Simulation summary

Within r²SCAN+rVV10, monoclinic Rb<sub>2</sub>SrCd<sub>2</sub>Te<sub>4</sub> [C2/m, monoclinic] is found to have a calculated minimum direct band gap of 1.79 eV and a calculated energy gap including spin-orbit interaction of 1.59 eV.
Within r²SCAN+rVV10, monoclinic RbHgI<sub>3</sub>·H<sub>2</sub>O [Cc, monoclinic] is found to have a calculated minimum direct band gap of 2.00 eV and a calculated energy gap including spin-orbit interaction of 1.73 eV.
KSb4F13 [I4/m] was studied in HSE06 hybrid DFT, where its calculated minimum direct band gap equals 6.12 eV, its calculated energy gap including spin-orbit interaction equals 5.98 eV and its calculated min. direct gap (incl. SOC) equals 6.07 eV.
triclinic C<sub>24</sub>H<sub>24</sub>Cl<sub>2</sub>CuN<sub>8</sub>O<sub>10</sub> [P-1, triclinic] was studied in HSE06 hybrid DFT, where its calculated minimum direct band gap equals 3.37 eV.
triclinic Na<sub>2</sub>Cu<sub>7</sub>O<sub>2</sub>(SeO<sub>3</sub>)<sub>4</sub>Cl<sub>4</sub> [P-1, triclinic] was studied in r2SCAN meta-GGA, where its calculated minimum direct band gap equals 1.09 eV.
rhombohedral K<sub>2</sub>PbMnBr<sub>6</sub> [R-3, rhombohedral] was studied in HSE06 hybrid DFT, where its calculated minimum direct band gap equals 3.92 eV and its calculated energy gap including spin-orbit interaction equals 3.36 eV.
monoclinic CsNaZnCl<sub>4</sub> [P2<sub>1</sub>/m, monoclinic] was studied in r²SCAN+rVV10, where its calculated minimum direct band gap equals 5.15 eV.
tetragonal Sr<sub>4</sub>Al<sub>6</sub>CrO<sub>16</sub> [I-4m2, tetragonal] was studied in HSE06 hybrid DFT, where its calculated minimum direct band gap equals 4.07 eV and its calculated energy gap including spin-orbit interaction equals 4.07 eV.
rhombohedral rubidium dichloroiodide (RbICl<sub>2</sub>) [R-3m, rhombohedral] was studied in HSE06 hybrid DFT, where its calculated minimum direct band gap equals 3.49 eV, its calculated energy gap including spin-orbit interaction equals 3.03 eV and its calculated min. direct gap (incl. SOC) equals 3.37 eV.
Within r²SCAN+rVV10, orthorhombic K<sub>2</sub>Pa<sub>2</sub>S<sub>5</sub> [Cmce, orthorhombic] is found to have a calculated minimum direct band gap of 0.25 eV and a calculated energy gap including spin-orbit interaction of 0.12 eV.
triclinic C<sub>14</sub>H<sub>8</sub>CuN<sub>6</sub>O<sub>2</sub> [P-1, triclinic] was studied in r²SCAN+rVV10, where its calculated minimum direct band gap equals 1.12 eV.
triclinic C<sub>11</sub>H<sub>9</sub>ClN<sub>4</sub>O<sub>4</sub> [P-1, triclinic] was studied in HSE06 hybrid DFT, where its calculated minimum direct band gap equals 3.39 eV and its calculated energy gap including spin-orbit interaction equals 3.31 eV.
Within HSE06 hybrid DFT, rhombohedral NpI<sub>2</sub>F [R3m, rhombohedral] is found to have a calculated minimum direct band gap of 2.92 eV.
Within HSE06 hybrid DFT, orthorhombic SrYCuS<sub>3</sub> [Cmcm, orthorhombic] is found to have a calculated minimum direct band gap of 2.48 eV and a calculated energy gap including spin-orbit interaction of 2.25 eV.
Within r2SCAN meta-GGA, Dion–Jacobson CsLaTa<sub>2</sub>O<sub>7</sub> is found to have a calculated minimum direct band gap of 3.00 eV and a calculated energy gap including spin-orbit interaction of 2.82 eV.
C13H10Br2N2O [P21212] was studied in HSE06 hybrid DFT, where its calculated minimum direct band gap equals 4.68 eV and its calculated energy gap including spin-orbit interaction equals 4.52 eV.
monoclinic AgPuBr<sub>4</sub> [C2/m, monoclinic] was studied in HSE06 hybrid DFT, where its calculated minimum direct band gap equals 2.82 eV.
Within HSE06 hybrid DFT, K3BiO4 [P-1] is found to have a calculated minimum direct band gap of 2.92 eV, a calculated energy gap including spin-orbit interaction of 2.95 eV and a calculated min. direct gap (incl. SOC) of 2.95 eV.
Within HSE06 hybrid DFT, monoclinic LaWO<sub>4</sub>Br [C2/m, monoclinic] is found to have a calculated minimum direct band gap of 4.06 eV, a calculated energy gap including spin-orbit interaction of 3.70 eV and a calculated min. direct gap (incl. SOC) of 4.00 eV.
Within r²SCAN+rVV10, monoclinic LiTl<sub>3</sub>In<sub>2</sub>I<sub>6</sub> [C2/m, monoclinic] is found to have a calculated minimum direct band gap of 2.02 eV and a calculated energy gap including spin-orbit interaction of 1.72 eV.
triclinic MnCrWO<sub>6</sub> [P-1, triclinic] was studied in HSE06 hybrid DFT, where its calculated minimum direct band gap equals 2.37 eV and its calculated energy gap including spin-orbit interaction equals 2.21 eV.
triclinic C<sub>12</sub>H<sub>14</sub>Cl<sub>2</sub>N<sub>2</sub>OS [P-1, triclinic] was studied in HSE06 hybrid DFT, where its calculated minimum direct band gap equals 3.85 eV and its calculated energy gap including spin-orbit interaction equals 3.85 eV.
C20H23N3O7 [P1] was studied in HSE06 hybrid DFT, where its calculated minimum direct band gap equals 2.92 eV and its calculated energy gap including spin-orbit interaction equals 2.90 eV.
trigonal Ca<sub>2</sub>SF<sub>2</sub> [P-3m1, trigonal] was studied in HSE06 hybrid DFT, where its calculated minimum direct band gap equals 4.78 eV and its calculated energy gap including spin-orbit interaction equals 4.73 eV.